Simulation summary

clean Ru(0001) surface, surface Ru atom (bonded to 9 Ru, and to O of the adsorbate; 0.1 Å above the adsorbate-free surface's top heavy atom) beside intact adsorbed SiMe3(OMe), adsorbed at a surface density of 0.99 × 10¹⁴ per cm² / r2SCAN ΔSCF on r2SCAN+rVV10 geometries (remark: its lab check passed, but had no case like this) / core-level Ru 3d5/2 binding energy (from the Fermi level, calibrated to one measured line) 279.76 eV / core-level Ru 3d5/2 binding-energy shift (relative to the substrate's own line) -0.23 eV / initial-state part of the Ru 3d5/2 shift (relative to the substrate's own line) -0.17 eV / final-state (screening) part of the Ru 3d5/2 shift (relative to the substrate's own line) -0.06 eV
Cl ligand transfer (C5H5)TiCl3(a) + AlH(CH3)2(a) → (C5H5)TiCl2(a) + AlH(CH3)2Cl(a) on the γ-TiAl(110) facet terminated by aluminum / harmonic transition-state theory on optB88-vdW//rev-vdW-DF2 (remark: the same calculation in rev-vdW-DF2 missed its lab check on barriers; a bond is so stretched that an adsorbate may be little more than its pieces; DFT didn't follow the whole path) / log10 of the backward rate constant in s⁻¹ (300 °C, per site at unit coverages) 2.4
interstitial F in a stack of a-SiO2 between Mo(110) electrodes, O-enriched by 1.8 per nm², 5.7 Å from the outermost electrode plane at interface 1, in a-SiO2, 8.9×10¹³ cm⁻² / LAK (remark: one site in one model; includes a wider rearrangement of the stack; only one void was searched; not checked against measurements) / formation energy at the electrode's Fermi level (against F2 molecules) -4.42 eV
phosphorus–argon neutral-atom pair in isolation, lowest-lying state found, unrestricted orbitals / scalar-relativistic r2SCAN / net number of unpaired spins (1.6 Å apart) 1 / net number of unpaired spins (1.8 Å apart) 1 / net number of unpaired spins (2 Å apart) 1 / net number of unpaired spins (2.2 Å apart) 1 / net number of unpaired spins (2.4 Å apart) 3 / net number of unpaired spins (2.6 Å apart) 3
(Li, Ta)-codoped w-AlN with Li on 12.5% and Ta on 12.5% of cation sites, zero stress, one Al36Li6Ta6N48 special quasirandom structure (SQS) / r2SCAN+rVV10 (remark: this method missed its lab check; the gap is narrow, which makes responses unsure) / electromechanical coupling kt² 10.4 %
Mg_3 on clean distorted-cubic TaN(100), energetically preferred 3D or upright adsorption geometry / PBEsol (remark: a soft, vacancy-free slab, unlike the real crystal) / shortest Mg-Mg distance within the cluster 3.09 Å / shortest distance to a surface N atom 2.17 Å / net Hirshfeld spin moment on the cluster 0.0 μB / adhesion energy against the free cluster frozen in this shape (positive if bound) 2.89 eV
V_OH defect (one H inside an O vacancy) in amorphous In2O3, In–H–In bridge in charge state 0, bonds of 1.92 and 2.11 Å, min. H···O separation 2.65 Å / r²SCAN (remark: a learned potential made the glass) / Bader charge of H -0.49 e
gaseous SnCl2(NMe2)2, name: dichlorobis(dimethylamido)tin / binary-encounter-Bethe (BEB) theory on Hartree-Fock orbitals with an ωB97M-V threshold (remark: not checked against measurements) / total electron-impact ionization cross section at 70 eV 24.1 Å² / total electron-impact ionization cross section at 100 eV 23.5 Å² / total electron-impact ionization cross section at 200 eV 18.5 Å² / total electron-impact ionization cross section at 500 eV 10.8 Å² / total electron-impact ionization cross section at 1000 eV 6.51 Å²
CH3OH(a) → CH2OH(a) + H(a) on CoSi2(110)-Co/Si / harmonic transition-state theory on rev-vdW-DF2 (remark: this method missed its lab check on barriers) / log10 of the forward rate constant in s⁻¹ (200 °C) 1.2 / log10 of the forward rate constant in s⁻¹ (300 °C) 3.0 / log10 of the forward rate constant in s⁻¹ (400 °C) 4.3 / log10 of the backward rate constant in s⁻¹ (300 °C, per site at unit coverages) 3.7 / log10 of the reaction probability per collision from the gas (300 °C) -7.8
mono-H-terminated Si(111), one H per top-layer Si, etch step (*Si)GeH2Cl + HF(g) + H2O(g) → *SiH + GeH2ClF(g) + H2O(g) (HF breaking the last Ge-Si back bond, with H2O as the proton's relay), 1.15 nm² supercell / HSE06-D3(BJ)//r2SCAN+rVV10 (remark: not checked against measurements) / co-adsorption energy of both molecules before reaction (negative if bound) -0.75 eV / reaction energy (from the separated reactants to the separated products) 0.23 eV / reaction energy (from the separated reactants to the adsorbed products, before desorption) -0.36 eV / desorption energy of both gaseous products 0.59 eV
oxygen interstitial near the heterointerface of an amorphous HfO2 film on amorphous In3GaZn2O8, 0.9 Å into the amorphous HfO2 from interface 1, bonded to 2 Hf + 1 O at charge +1, bonded to 1 Hf + 1 In + 1 Zn at charge -2 / HSE06 (remark: one site in one model; this method missed its lab check; includes rebonding) / vertical level above valence band of amorphous In3GaZn2O8 (charge +1 to 0) 2.72 eV / relaxation energy after the vertical transition (charge +1 to 0) 1.61 eV / vertical level above valence band of amorphous In3GaZn2O8 (charge 0 to +1) -0.34 eV / relaxation energy after the vertical transition (charge 0 to +1) 1.45 eV / mass-weighted displacement ΔQ between the charge states (+1/0) 7.1 amu^½ Å
a free-standing (101) film of 8 cation layers cut from polar orthorhombic (Pca21) ZrO2, polar axis c, with 5 H2O taken up on each face per 37 Å² cell / r2SCAN+rVV10 (remark: not checked against measurements; includes the effect of the field from its faces' net charge; it may have no barrier to the lower form; only metastable) / excess stress per face along the cell's 5.06 Å edge (positive if tensile) -1.92 N/m / excess stress per face perpendicular to the cell's 5.06 Å edge (positive if tensile) -0.82 N/m / magnitude of the shear excess stress per face along the cell's 5.06 Å edge 0.37 N/m
otherwise hydrogen-covered silicon (001)-(2×1) surface, reaction Br* + H* → HBr(g) (recombinative desorption) at the two atoms of one dimer (Ge-Br and Ge-H), 2.36 nm² supercell / transition-state theory on HSE06-D3(BJ)//r2SCAN+rVV10 (remark: r2SCAN+rVV10 missed its lab check on barriers; the products lie above the transition state; the saddle may be that of another motion) / log10 of the rate constant of crossing the barrier in s⁻¹ (400 °C) -0.8 / log10 of the rate constant of crossing the barrier in s⁻¹ (600 °C) 2.7 / log10 of the rate constant of crossing the barrier in s⁻¹ (800 °C) 4.9 / log10 of the rate constant of crossing the barrier in s⁻¹ (1000 °C) 6.3
Rh65C35 in amorphous form, generated by the melt-quench method, ionic motion neglected / LDA + Kubo-Greenwood on PBEsol geometries (remark: the same calculation in r2SCAN missed its lab check on glasses; some light atoms bonded to each other; a learned potential made the glass) / residual resistivity 137 μΩ cm
low-cristobalite SiO2 (101) facet terminated by single silanols at 4.9/nm², N atom (in C7H12NOZr; bonded to 2 C and Zr) of the adsorbed product of the step O-Zr(C5H5)(NMe2)2* + H2O → O-Zr(C5H5)(NMe2)(OH)* + HNMe2 (earlier: ZrCp(NMe2)3 binds at O-H and loses NMe2 as HNMe2), adsorbed at a surface density of 0.61 × 10¹⁴ per cm² / HSE06 ΔSCF on r2SCAN+rVV10 geometries (remark: not checked against measurements; the product may have lower forms) / core-level N 1s binding-energy shift (relative to N bonded to 2 C and Zr in gaseous ZrCp(NMe2)3) 0.53 eV
4H-SiC, O_{i}–C_{i} center, 4H polytype, charge -1, spin 1/2, about Cs symmetry, nucleus: Si with 4 C at 1.82 to 1.93 Å and 1 O at 1.93 Å, 1.82 Å from the atom with the most spin / PBEsol on HSE06 geometries (remark: the isotropic part lacks core polarization) / isotropic ²⁹Si hyperfine coupling a 21.4 MHz / axial ²⁹Si hyperfine coupling b (A∥ = a + 2b) 0.53 MHz
clean W(110) surface, reaction Mo(CO)6 → Mo(CO)5* + CO* at a full inhibitor layer of trichloro(propyl)silane (bound by Si(nPr)Cl3 → SiC3H7* + 3 Cl*; 1.3 per nm²), 1.48 nm² slab cell, gas phase at 10 Pa / transition-state theory on optB88-vdW//r2SCAN+rVV10 (remark: not checked against measurements; an unconfirmed saddle; the inhibitors move aside, over an unknown barrier; with estimated vibrations) / Arrhenius activation energy of the reaction from the adsorbed state (250 °C) 0.34 eV / log10 of the rate constant of the reaction from the adsorbed state in s⁻¹ (250 °C) 9.8 / log10 of the reverse rate constant in s⁻¹ (250 °C) 7.7 / log10 of the forward rate per site in s⁻¹, ignoring the reverse reaction (250 °C) 4.2
bare Cu(111), reaction SiMe3(NHSiMe3) → SiMe3* + NHSiMe3* (SiMe3(NHSiMe3) = hexamethyldisilazane), 0.88 nm² cell, gas at 10 Pa / transition-state theory on rev-vdW-DF2//r2SCAN+rVV10 (remark: this method missed its lab check on sticking probabilities; crowded by its periodic images; with estimated vibrations) / log10 of the rate constant of the reaction from the adsorbed state in s⁻¹ (250 °C) -6.1
gas-phase reaction Hf(MeCp)2Me(OMe) → Hf(MeCp)2Me + OMe / r2SCAN-D4//PBE0-D3(BJ) (remark: not checked against measurements) / bond dissociation enthalpy at 298 K 426.0 kJ/mol
bare TiN(100), ordered monolayer of the phosphonic acid C4H11O3P (R-PO(OH)2 → RPO3H* + ½ H2, R = butyl) / optB88-vdW on rev-vdW-DF2 geometries (remark: not checked against measurements; a small difference, which magnifies errors) / reaction energy per added molecule (on going from 3.20 to 3.74 per nm², negative if favourable) -3.6 eV / reaction energy per added molecule (on going from 3.74 to 4.48 per nm², negative if favourable) -3.7 eV
titanium–molybdenum neutral-atom pair in isolation, energetically most favorable electronic state identified / scalar-relativistic r2SCAN / highest occupied orbital energy (2 Å apart) -4.06 eV
free-standing (0001) film of 6 cation layers cut from layered hexagonal (P63/mmc) GaN, indexed with a = 3.3 Å, b = 3.3 Å, c = 4.7 Å, no adsorbates / r2SCAN+rVV10 (remark: not checked against measurements) / mean cation Bader charge in cation layer 1 (counted from the surface, mean of both faces) 1.62 e / mean cation Bader charge in cation layer 2 (counted from the surface, mean of both faces) 1.67 e / mean cation Bader charge in cation layer 3 (counted from the surface, mean of both faces) 1.67 e
c-BAs, Sb_{B} defect, chemical potentials referenced to the elemental phases / rev-vdW-DF2 with HSE06 band edges (remark: not converged with the cell's size; not checked against measurements) / formation energy with Fermi level in mid gap 5.43 eV / most stable charge with Fermi level in mid gap 1 e
amorphous In-Ga-Zn oxide (In:Ga:Zn = 4:2:3), O atom (bonded to 2 In and 1 Ga at 1.84 to 2.14 Å), defect-free, quenched sample 2 / LAK on r2SCAN geometries (remark: such values missed their lab check; a learned potential made the glass; the sign means little, as η is near 1) / quadrupole coupling C_Q of ¹⁷O -3.24 MHz
FeB-type TiSi (Pnma), r2SCAN-optimized geometry with lattice parameters b < c < a / HSE06 + Boltzmann transport with a constant mean free path (remark: the same calculation in r2SCAN missed its lab check; a component's sign depends on the scattering that is assumed) / ordinary weak-field Hall coefficient at 295 K (negative if electron-like) (field along a) -8.59 ×10⁻¹⁰ m³/C / ordinary weak-field Hall coefficient at 295 K (negative if electron-like) (field along b) -27.0 ×10⁻¹⁰ m³/C / ordinary weak-field Hall coefficient at 295 K (negative if electron-like) (field along c) -1.54 ×10⁻¹⁰ m³/C / ordinary weak-field Hall coefficient at 295 K (negative if electron-like) (averaged over directions) -12.4 ×10⁻¹⁰ m³/C
orthorhombic Hf0.5Zr0.5O2 sandwiched between two TiN(111) electrodes with 5.6 extra O/nm², O atom (bonded to 3 Ti at 2.08 to 2.16 Å, 1 Al at 2.11 Å and 1 Hf at 2.15 Å; bonded to the added Al; 1.2 Å outside the electrode's outer plane that the polarization points towards) at Al on N's site (in the electrode's outer plane that the polarization points towards) in a stack / r²SCAN (remark: one small model of the interface; the oxide has a head-to-head domain wall; includes a wider rearrangement of the stack; atoms move off their sites) / Bader charge of O (ground state) -1.50 e
interstitial Se inside the layer in free-standing monolayer WSSe (Janus 2H) / r2SCAN+rVV10 (remark: the same atoms are lower as another defect; not checked against measurements) / formation energy when neutral (from solid Se) 6.91 eV
clean Mo(110) surface, reaction MoO2Br2 → MoO2Br* + Br* at a full inhibitor layer of (dimethylamino)trimethylsilane (bound by SiMe3(NMe2) → SiC5H14N* + ½ H2; 2.0 per nm²), surface cell area 1.54 nm² / rev-vdW-DF2//r2SCAN+rVV10 (remark: not checked against measurements; its electronic state is in doubt; other bonds change too; the inhibitors move aside, over an unknown barrier) / transition-state energy (relative to the separated reactants) -3.74 eV / activation barrier (from the adsorbed state) 0.66 eV
Co(CO)(NO)* → Co(CO)* + NO* on Co(0001) / harmonic transition-state theory on RPBE//rev-vdW-DF2 (remark: a ligand is bound by another atom than usual) / log10 of the forward rate constant in s⁻¹ (200 °C) 11.1 / log10 of the forward rate constant in s⁻¹ (300 °C) 11.5 / log10 of the forward rate constant in s⁻¹ (400 °C) 11.8
phosphorus–lead neutral-atom pair in isolation, μ < 0 if Pb is δ−, lowest-energy electronic solution found / scalar-relativistic r2SCAN / dipole moment (0.3 Å apart) 1.00 D / dipole moment (0.35 Å apart) 2.01 D / dipole moment (0.4 Å apart) 2.64 D / dipole moment (0.45 Å apart) 1.11 D / dipole moment (0.5 Å apart) -1.05 D / dipole moment (0.6 Å apart) 0.60 D
substitutional Ge at the Ru site 4.2 Å below the Ru/Si-terminated (110) surface of CsCl-type RuSi / rev-vdW-DF2 (remark: this method missed its lab check on pure metals) / substitution energy (Ge taken from solid Ge, Ru returned to solid Ru) 4.01 eV
one Sb atom on a substrate-free 1H-WS2 single layer with an isolated S vacancy in the upper atomic plane of S, at the highest point of the minimum-energy path through the sheet / r2SCAN+rVV10 / deformation energy of the sheet 10.26 eV